Compound  Symmetry  System  Functional  Remark  Result
Ba2SeH2  No. 139  +1% biaxial strain in (100), no Poisson relaxation  HISS  -  theoretical smallest direct gap 3.224 eV; energy relative to the unstrained cell 1.406 meV/atom; mean in-plane stress, positive in tension 0.918 GPa
Ru4NiPdAl4  No. 38  [001] axis strained uniaxially by -0.5%  r²SCAN  -  theoretical band gap 0.0 eV
KRbLaBiSe4  No. 10  -  MS-B86bl  -  volume 34 Å³ per atom
Ti3Mo2Pd  P4/mmm  -  PET-MAD-S 1.6 (machine-learned potential)  -  shear modulus (Hill average) 44.72 GPa; Young's modulus (Hill average) 122.4 GPa; elastic constant C11 217.7 GPa; elastic constant C12 137.3 GPa; elastic constant C13 116.7 GPa; elastic constant C33 220.8 GPa
Nb2N  R-3m  at 8 GPa  r²SCAN  without LO-TO splitting  top optical phonon 570 cm⁻¹
Y2ZrP3  I4/mmm  -  GGA-PBEsol  -  energy of formation -1.6 eV per atom
Ba2CaPbSe4  No. 10  -  DFT-LDA  -  theoretical band gap 1.6 eV
ScAlB4  No. 191  superlattice with 2/2 periodicity  r²SCAN  -  energy of formation -0.5 eV per atom